formula	space group	case	functional	remark	result	experimental value
ScAuPd4	F-43m	-	rev-vdW-DF2+U+SOC	-	DOS within ~0.2 eV of E_F 0.606 states/eV per atom	-
Ru	-	uniaxial strain ε = -1.5% along [11-20]	r²SCAN	-	DOS within ~0.2 eV of E_F 0.783 states/eV per atom; Fermi velocity averaged over the Fermi surface 6.731 10⁵ m/s; E_strain 5.574 meV per atom; uniaxial stress (tension positive) -8.469 GPa	-
Ba3SiF2	Immm	-	WC	-	DOS within ~0.2 eV of E_F 0.300 states/eV per atom	-
Zr6RuCd2	P-62m	-	SCAN	-	DOS within ~0.2 eV of E_F 1.113 states/eV per atom	-
CsTaI3	P63/mmc	-	mBEEF	doubtful: the k-mesh, or the interpolation on it, may be too coarse	DOS within ~0.2 eV of E_F 0.373 states/eV per atom	-
WTiS2Se2	P-6m2	-2.4% isotropic strain within the (0001) plane	optB88-vdW	doubtful: the average over energy may be far from the value at the Fermi level itself, and can even change the other way	DOS within ~0.2 eV of E_F 0.328 states/eV per atom	-
La2RuFeSi4	Amm2	-	r²SCAN	-	DOS within ~0.2 eV of E_F 0.484 states/eV per atom	-
LaPtPd2Ga2	Cmmm	-	HSE06	-	DOS within ~0.2 eV of E_F 0.381 states/eV per atom	-
Nb2TaV2Al	C2/m	under +3% shear between [001] and [010]	AM05	-	DOS within ~0.2 eV of E_F 0.979 states/eV per atom	-
AlB2	P6/mmm	uniaxial strain ε = +1% along [11-20]	WC	-	DOS within ~0.2 eV of E_F 0.124 states/eV per atom	-
MgTaCo2	Fm-3m	at the lattice parameters of MgTaIr2	N12	-	DOS within ~0.2 eV of E_F 0.537 states/eV per atom; Fermi velocity averaged over the Fermi surface 3.302 10⁵ m/s; spin polarisation in the vicinity of the Fermi level 73.17 %; maximum local spin moment 0.642 μB	-
PtSeTe	P3m1	-	MN15-L	-	DOS within ~0.2 eV of E_F 0.441 states/eV per atom	-
Zr3Mo2C2N3	R3m	at 5 GPa	r2SCAN+SOC	-	DOS within ~0.2 eV of E_F 0.410 states/eV per atom	-
CoPt3	Pm-3m	uniaxial strain ε = -1% along [001]	LDA+SOC	-	DOS within ~0.2 eV of E_F 1.414 states/eV per atom; maximum local spin moment 1.718 μB; max. abs. orbital moment on a single atom 0.055 μB	unstrained CoPt3 (L1_2 ordered, Pm-3m): ordered moment = 1.64 μB (for Co, bulk, chemically ordered, polarized neutron scattering)
Ba2WTiO6	Fm-3m	at the lattice parameters of Sr2WTiO6	r2SCAN+rVV10	-	DOS within ~0.2 eV of E_F 0.270 states/eV per atom	-
SmPt2Zn2	P4/mmm	-	PBEsol+SOC	-	DOS within ~0.2 eV of E_F 2.197 states/eV per atom; maximum local spin moment 5.338 μB; max. abs. orbital moment on a single atom 2.331 μB	-